Computed values

At the SevenNet-0 (machine-learned potential) level, Ga substituting for Si (site 2 of 3) in GeSi3O8 in Pmmm (1 in 12) shows a substitutional energy of 3.75 eV.
According to r2SCAN, N on the C site (site 3 of 3) in rhombohedral Ti8C5 in No. 166 (on 1 of 10 sublattice sites) has a substitutional energy of -2.12 eV.
At the PBEsol level, a (010) thin film of Th2SiGe (≈12-Å-thick layer, indices in the ordered crystal's lattice basis) shows a lattice constant a of 4.204 Å, a lattice parameter b of 7.858 Å, a mean NN distance of 2.831 Å and a vertical height h between the lowest and highest atoms of 10.18 Å.
At the PBEsol level, monoclinic AuPdPtNi in No. 8 shows a net magnetic moment μ of 0.29 μB per atom.
At the rev-vdW-DF2 level, a neutral Pb vacancy in α-PbO in No. 129 (O-rich chemical potentials, 32 atoms per supercell, biaxial ε_∥ = -1.5% in (001)) shows an E_form of 1.68 eV.
According to CHGNet 0.3.0 (machine-learned potential), tetragonal LaNaO2(110) in No. 141 (film thickness 10.2 Å) has a surface formation energy of 0.91 J m-2.
At the PBEsol level, orthorhombic SrF2(001) in No. 62 (film thickness 14.8 Å) shows an E_vac − E_VBM of 7.23 eV. Measurements on SrF2 (Fm-3m) find an ionisation energy of 10.96 eV (printed as work function, counted from valence band top).
According to PBE, C14 Mg2Ca (remark: doubtful) has a density of states N(E) averaged over approximately E_F ± 0.4 eV of 0.715 states/eV per atom.
According to optB88-vdW, a freestanding sheet of monoclinic TaHfSe4 in No. 10 (2-layer) has a density of states N(E) averaged over approximately E_F ± 0.2 eV of 0.386 states/eV per atom.
At the PBE level, tetragonal Ca2RbAsSe in No. 119 shows a calculated largest energy gap near the Fermi level of 0.331 eV and a calculated gap between the highest occupied and lowest unoccupied levels of 0.331 eV.
At the r2SCAN level, tetragonal TlAuSe2(100) in No. 119 (film thickness 5.5 Å) (remark: doubtful: the cells may differ in a second way, such as a distortion that only some of them made, so their differences needn't come from the stated change) shows a density of states N(E) averaged over approximately E_F ± 0.2 eV of 0.710 states/eV per atom.
At the PBE level, WVS4 in P-6m2 shows a density of states N(E) averaged over approximately E_F ± 0.4 eV of 0.261 states/eV per atom, a spin polarization P close to the Fermi level of -24.32 % and a highest spin moment of any atom of 0.962 Bohr magnetons.
According to LDA, rhombohedral GaInAsSb(11-20) in No. 160 (film thickness 6.4 Å) has a WF of 4.97 eV.
According to PBEsol, rhombohedral Ni3S2(0001) (film thickness 4.7 Å) has a mean NN distance of 2.165 Å, a film thickness measured between the outermost atomic centers of 3.784 Å and a shortest interatomic distance of 2.154 Å.
At the PBE level, monoclinic Ag5Mg2(001) in No. 12 (film thickness 19.8 Å) shows a surface formation energy of 0.98 J m-2.
According to PBEsol, Ta substituting for W in WTiSiGe in Pmm2 (1 in 8) has a substitutional energy of -0.46 eV.